Computed values

bilayer of H-WSTe (S-W-Te from the bottom) in AbA AcA stacking, stacking sequence read from the bottom up, capital letters denote anions
functional: optB86b-vdW
remark: not checked against measurements; rough, as the gap is nearly or fully closed; sensitive to the choice of valence shells
energy relative to AbA BaB stacking: 79.91 meV per unit cell
interlayer spacing between the facing atomic planes: 3.820 Å

bilayer of H-MoSTe (Te-Mo-S from the bottom) on H-MoSTe (S-Mo-Te from the bottom) in AbA AcA stacking, stacking sequence read from the bottom up, capital letters denote anions
functional: rev-vdW-DF2
remark: not checked against measurements; sensitive to the choice of valence shells
energy relative to AbA BaB stacking: 85.47 meV per unit cell
interlayer spacing between the facing atomic planes: 4.141 Å

antiparallel bilayer of H-WTe2 midway between AbA BaB and AbA CbC stacking, stacking sequence read from the bottom up, capital letters denote anions
functional: LDA
remark: not checked against measurements
energy relative to AbA BaB stacking: 54.68 meV per unit cell
interlayer spacing between the facing atomic planes: 3.571 Å